r2SCAN predicts that an O atom (of a hydroxyl; neighbours In at 2.24 Å (which has 6 O), In at 2.28 Å (5 O), In at 2.29 Å (6 O); H at 0.976 Å; 0.98 Å from the defect) at interstitial H (charge -1; as a hydroxyl; nearest metals In at 2.6 Å, In at 2.7 Å, Ga at 2.8 Å, In at 2.8 Å and In at 3.0 Å) in amorphous In-Ga oxide (In:Ga = 1:1) (remark: such values missed their lab check; a learned potential made the glass; the structure isn't a minimum in HSE06; metals trap two of the electrons, and in HSE06 such forms are almost never as stable as charge +1; includes a lasting rearrangement of the glass) has a NQCC C_Q for ¹⁷O of -5.70 MHz and a η$_Q$ of 0.19. LAK on r2SCAN geometries predicts that an O atom (bonded to 1 In, 1 Ga and 2 Zn; 3.42 Å from the defect) at interstitial H (charge +1; as a hydroxyl; nearest metals Zn at 2.3 Å, Ga at 2.4 Å, Ga at 2.7 Å, Zn at 2.8 Å and Zn at 3.2 Å) in non-crystalline In–Ga–Zn oxide with [In]:[Ga]:[Zn] = 1:1:4 (remark: such values missed their lab check; a learned potential made the glass; includes a lasting rearrangement of the glass) has a NQCC C_Q for ¹⁷O of -1.96 MHz. r2SCAN predicts that the L12 Al3Sc(111) / about 5 Å of melt-quenched TaN / L12 Al3Sc(111) junction (minimum energy among 3 small samples, stack listed from the bottom, parallel close-packed rows, electrodes aligned with each other) (remark: this method missed its lab check; a learned potential made the glass; the film has reacted with the leads; the parted faces rebuild) has a relaxed W$_{sep}$, weakest rigid-cut plane of 2.34 J m-2. r2SCAN on r2SCAN+rVV10 geometries predicts that a C atom (in C8H13Pt; bonded to 3 H and Pt; one of 2 alike) of the adsorbed product of the step Pt(MeCp)Me3 → Pt(MeCp)Me2* + Me* on Ru(0001) with a quarter monolayer of atomic oxygen adsorbed at hcp hollows in a (2×2) arrangement (adsorbed at a surface density of 0.99 × 10¹⁴ per cm²) (remark: the product may have lower forms) has a C Bader charge (ground state) of -0.16 e, a q$_{Bader}$(C) with the core hole (hole charge included) of -1.08 e, a Bader electron gain ΔN of the adsorbate in response to core ionization (overestimates the transferred charge) of 0.61 and a range of initial-state C 1s core-level shifts among like atoms (max − min) of 0.05 eV. r2SCAN molecular dynamics gives the recoil ejection of SiF2 from the surface of initially bare Si(100), with buckled dimers (p(2×2)), then modified (added F: 10.2 per nm²) (kick along the outward normal to the group SiF2 as a whole, which has 2 Si-Si bonds to the surface and whose Si lies 1.49 Å below the highest atom, 1.18 nm² cell at 0 K, one trajectory after a recoil of 5.413 eV) a force pulling the SiF$_2$ fragment back toward the surface at 14.33 fs of 2.83 eV/Å, a force pulling the SiF$_2$ fragment back toward the surface at 28.68 fs of 3.27 eV/Å, a force pulling the SiF$_2$ fragment back toward the surface at 48.59 fs of 3.17 eV/Å, a force pulling the SiF$_2$ fragment back toward the surface at 87.82 fs of 0.85 eV/Å, a force pulling the SiF$_2$ fragment back toward the surface at 149.93 fs of -0.20 eV/Å and a force pulling the SiF$_2$ fragment back toward the surface at 198.97 fs of -0.13 eV/Å. r2SCAN gives Cu segregated at the Σ7 (321)[$\bar{1}$11] symmetric tilt grain boundary in fcc Al (Γ = 1/1.19 atoms/nm²) (remark: only its sign was checked against measurements) a change in Griffith work of interfacial separation per solute atom (Rice-Wang, negative if embrittling), solute kept at the site where cleavage finds it of 0.36 eV and a ΔW$_{sep}$ per unit area, no solute redistribution after cleavage of 0.05 J m-2. vdW-DF2 predicts that the WCl$_5$/cubic TaN(100) adsorption system (bare surface, distorted) (non-dissociative adsorption, θ = 0.65 nm⁻²) (remark: the thin slab distorts; the surface is metastable, as it has a lower form) has a shortest W-Ta bond length between adsorbate and surface of 2.76 Å. r2SCAN predicts that the point defect Nb$_{\mathrm{Si}}$ in zinc-blende Si$_{0.5}$Ge$_{0.5}$ (space group F$\bar{4}$3m) (alloy with ordered site occupancy, spin-only moment 0 μ_B at charge state +1, 1 μ_B at charge state 0) (remark: one vibration describes it poorly; one charge would lose its carrier to a band; such values missed their lab check) has a HR factor, q = +1, starting at the q = 0 geometry of 11, an effective phonon energy ħΩ in charge state +1, along the +1/0 configuration coordinate of 14 meV, a HR factor, q = 0, starting at the q = +1 geometry of 33, an effective phonon energy ħΩ in charge state 0, along the +1/0 configuration coordinate of 12 meV and a PL band width W(0 K) for electron capture by the +1 state of 0.03 eV. r2SCAN+rVV10 predicts that a slab model of the orthorhombic Pca21 ZrO$_2$ (110) surface (free-standing, 10 cation layers) (polar axis along c, clean surfaces) (remark: this method missed its lab check) has a percent change in the distance between cation planes 1 and 2 with respect to the bulk (counting inward from each surface and averaging the two) of -17.1 %, a percent change in the distance between cation planes 2 and 3 with respect to the bulk (counting inward from each surface and averaging the two) of 7.7 %, a percent change in the distance between cation planes 3 and 4 with respect to the bulk (counting inward from each surface and averaging the two) of -4.8 %, a percent change in the distance between cation planes 4 and 5 with respect to the bulk (counting inward from each surface and averaging the two) of 2.0 % and a percent change in the distance between cation planes 5 and 6 with respect to the bulk (counting inward from each surface and averaging the two) of -2.0 %. ωB97M-V//ωB97X-D3(BJ) predicts that the gas-phase dissociation GeMe(vinyl)⁺ → GeMe + C2H3⁺ (remark: not checked against measurements) has an E$_{diss}$ at 0 K of 3.80 eV. r2SCAN+rVV10 predicts that wurtzite AlN with Si on 6.25% of the cation sites and compensating vacancies on 2.08% of the cation sites ((0001) film at +3% biaxial strain, one quasi-random Al44Si3N48 cell, single domain) (remark: not checked against measurements) has an e33 of 2.14 C/m2, an e31 of -0.43 C/m2, an e15 of -0.12 C/m2 and a clamped-film piezoelectric coefficient e$_{31}$,f of -1.19 C/m2. ωB97M-V without VV10//ωB97X-D3(BJ) predicts that gaseous IrH3 (name: iridium trihydride) has a μ of 2.28 D. r2SCAN gives the coherent (111) twin boundary in BAs (space group F$\bar{4}$3m) (rotational twin, free-electron concentration 2×10²⁰ cm⁻³) an expansion normal to the fault plane of 0.019 Å. r2SCAN predicts that In$_2$O$_3$ (cubic, Ia-3) with 6.25% Lu occupancy of the In sublattice (1.9×10²¹ cm⁻³) (periodic neutral impurity centers of point group 2, first coordination shell of 6 O, pristine r2SCAN lattice vectors, non-SOC calculation) (remark: not checked against measurements; another form is close in energy, and other methods may prefer it) has a ΔE$_{VBM}$ (doped minus undoped, host cores aligned) of -0.024 eV, a VBM spectral weight of 94 %, a projection of the VBM state onto Lu of 0.2 %, a CBM energy of the doped crystal relative to the pristine CBM, after alignment at the host cores of 0.173 eV, a conduction-band-edge spectral weight after doping of 97 % and a Lu-projected weight of the conduction-band edge of 1.9 %. r2SCAN+rVV10 gives α-cristobalite SiO$_2$(101) precovered with 4.9 F/nm², with 2.5 O/nm² each then replaced by 2 F (1.63 nm² supercell) a mean net atomic charge (Bader) of added F with 1 Si neighbours of -0.86 e and a mean F-Si bond length for added fluorine bonded to 1 Si of 1.574 Å. B2GP-PLYP-D3(BJ)//ωB97X-D3(BJ) gives dissociative electron attachment to gas-phase Si(SiH$_3$)F$_2$ yielding F⁻ and Si(SiH$_3$)F (remark: not checked against measurements) a thermochemical onset at 0 K of 2.08 eV. HSE06 on r2SCAN geometries gives an O atom (bonded to 3 In and 1 Zn; 2.99 Å from the defect) at an O vacancy holding one H (charge -1; as H on metal; the missing O was bonded to 3 In; nearest metals In at 1.5 Å, In at 2.1 Å, In at 2.4 Å, Zn at 2.4 Å and In at 3.6 Å) in amorphous In-Zn oxide (In:Zn = 2:1) (remark: such values missed their lab check; a learned potential made the glass; it may ionize in a larger cell; metals trap two of the electrons, and in HSE06 such forms are almost never as stable as charge +1; includes a lasting rearrangement of the glass) a NQCC C_Q for ¹⁷O of 2.34 MHz. ωB97M-V without VV10//ωB97X-D3(BJ) predicts that gaseous As(vinyl)3 (name: trivinylarsine) has a μ of 0.77 D. r2SCAN + Landauer transport predicts that the Σ5 (210)[001] symmetric tilt grain boundary in bcc W (remark: this method missed its lab check; may not be converged) has an ASR (area-specific resistance) of 1.41 fΩ m², a 1 − T̄ (T̄ = mean electron transmission probability) of 54.6 % and a ballistic Landauer conductance per unit area of 0.3872 ×10¹⁵ S/m². r2SCAN-D4//ωB97X-D3(BJ) predicts that the V(SiH$_3$)Cl$_2$⁻ + Cl dissociation channel of electron attachment to an isolated V(SiH$_3$)Cl$_3$ molecule (remark: not checked against measurements) has a thermochemical onset at 0 K of 1.18 eV. r2SCAN predicts that low-density amorphous InGaZnO$_4$ (5.24 g/cm³) with one O atom replaced by Cl (O site, d(O–Zn) = 1.99, 2.00 Å and d(O–In) = 2.05, 2.16 Å in the pristine structure) (remark: a learned potential made the glass; not checked against measurements; one site in one model; the ion has left its site, so it's more like an interstitial near a neutral vacancy; includes a lasting rearrangement of the glass; in a larger cell the conduction band may take its electrons) has a (+1/−1) defect level below the bottom of the conduction band of -0.90 eV. harmonic transition-state theory on rev-vdW-DF2 predicts that the dissociation of adsorbed Al(C$_2$H$_5$)$_2$F into adsorbed Al(C$_2$H$_5$)F and C$_2$H$_5$ on the Al-terminated Al$_3$Ta(110) surface (remark: this method missed its lab check on barriers) has a base-10 logarithm of the forward reaction rate constant in s⁻¹ at 200 °C of 11.4, a base-10 logarithm of the forward reaction rate constant in s⁻¹ at 300 °C of 11.9, a base-10 logarithm of the forward reaction rate constant in s⁻¹ at 400 °C of 12.3, a log10 of the reverse rate coefficient in s⁻¹ per surface site at 300 °C, for unit coverages of the reacting species of 13.1 and a log10 of the reaction probability per gas-surface collision at 300 °C of 0.0. r2SCAN on HSE06 geometries predicts that a H$_{\mathrm{i}}$-B$_{\mathrm{Si}}$ pair in 4H-SiC (4H polytype, charge -1, spin 1/2, on the hexagonal site of Si, about C3v symmetry, nucleus: Si with 4 C at 1.88 to 1.91 Å, 3.09 Å from the atom with the most spin, mean of 6 alike) (remark: the isotropic part lacks core polarization) has a ²⁹Si isotropic hyperfine coupling constant of -10.7 MHz and an anisotropic HF interaction constant b for ²⁹Si (defined by A∥ = a + 2b) of -1.82 MHz. r2SCAN+rVV10//rev-vdW-DF2 predicts that loss of one Cl atom from adsorbed SiH$_2$Cl to the surface, forming SiH$_2$* and Cl*, on Si-terminated WSi$_2$(112) in the tetragonal phase (remark: not checked against measurements) has a reaction energy with each species adsorbed separately of -0.63 eV. transition-state theory with Eckart tunneling on PBE0-D3(BJ)//ωB97X-D3(BJ) gives the gas-phase reaction MoH2Cp2 + SiCl(OSiH3)3 → MoH2CpCl + Si(OSiH3)3(cyclo[CHCHCHCHCH]) (second reactant: a molecular model of a chloride; surface modeled: silica) (remark: not checked against measurements) a log10 of the high-pressure-limit rate constant (cm³ molecule⁻¹ s⁻¹) at 100 °C of -43.9, a log10 of the high-pressure-limit rate constant (cm³ molecule⁻¹ s⁻¹) at 200 °C of -38.3, a log10 of the high-pressure-limit rate constant (cm³ molecule⁻¹ s⁻¹) at 300 °C of -34.7 and a log10 of the high-pressure-limit rate constant (cm³ molecule⁻¹ s⁻¹) at 400 °C of -32.1. r2SCAN-D4//ωB97X-D3(BJ) gives gaseous TeO3 (name: tellurium trioxide) (remark: this method's mean absolute error is over its lab check's limit) an adiabatic electron affinity of 3.84 eV. r2SCAN + Boltzmann transport with a constant mean free path predicts that Ag$_2$Te$_2$O$_7$ (space group Imma) (at the r2SCAN equilibrium geometry, lattice constants ordered a < c < b) (remark: this method missed its lab check; its Fermi surface is small, so slight doping could change this greatly; it has a gap, or nearly one, in some functional, so may be no metal; so anisotropic that a polycrystal's value can lie far from the mean) has a normal Hall coefficient at 295 K (low field along a, negative for n-type conduction) of -78.9 ×10⁻¹⁰ m³/C, a low-field Hall coefficient R$_0$ for H ∥ b at T = 295 K of -57.3 ×10⁻¹⁰ m³/C, a weak-field ordinary Hall constant at 295 K for a c-axis field (positive if hole-like) of -146 ×10⁻¹⁰ m³/C and a low-field ordinary Hall constant at 295 K, averaged over field directions (positive if hole-like) of -94.2 ×10⁻¹⁰ m³/C. rev-vdW-DF2 gives SiH3CH3 adsorbed on Si-terminated C54-TiSi2(111) a minimum adsorbate–surface Si–Ti distance of 3.13 Å, a minimum adsorbate–surface H–Ti distance of 1.91 Å, a C-H bond length of the adsorbed species of 1.10 Å, a C-Si bond length of the adsorbed species of 1.87 Å and a longest Si–H bond in the adsorbed species of 1.56 Å. PBE0-D3(BJ) predicts that the gas-phase reaction InH2(NHtBu) → InH2(NH2) + Me2C=CH2 has an absolute wavenumber of the transition state's imaginary normal mode of 1277 cm^-1, a TS C-H bond distance (cleaving bond) of 1.653 Å, a TS N-C bond distance (cleaving bond) of 1.572 Å and a N-H distance of the forming bond at the TS of 1.163 Å. LDA gives tin-doped HfO$_2$, monoclinic P21/c polymorph, 12.5% cation-site doping (stress-free, Hf$_{28}$Sn$_4$O$_{64}$ SQS supercell, one configuration) a mean static dielectric constant at fixed strain of 17.2, a lowest principal clamped static permittivity ε^S of 14.2, an ε$_2$^S (static, ε$_1$^S ≤ ε$_2$^S ≤ ε$_3$^S, principal values) of 17.8 and a largest principal static dielectric constant at fixed strain of 19.6. PBEsol predicts that anatase TiO2 with 2 In for Ti and 1 Mo for Ti in 8 formula units (lowest arrangement found, stress-free, space group P1, the ideal anatase cell's axes a ≤ b) (remark: the same calculation in PBEsol on the r2SCAN+rVV10 structure missed its lab check) has an ε$_∞$ along a of 5.80, a clamped-ion permittivity along the b axis of 6.09 and a cc component of the high-frequency dielectric tensor ε$_∞$ of 5.65. r2SCAN + Landauer transport gives the Σ33 (225)[1-10] symmetric tilt grain boundary in CsCl-type RuAl (remark: this method missed its lab check on pure metals' clean boundaries; a lower structure may exist; may not be converged) an ASR (area-specific resistance) of 1.96 fΩ m², a 1 − T̄ (T̄ = mean electron transmission probability) of 72.5 % and a ballistic Landauer conductance per unit area of 0.3702 ×10¹⁵ S/m².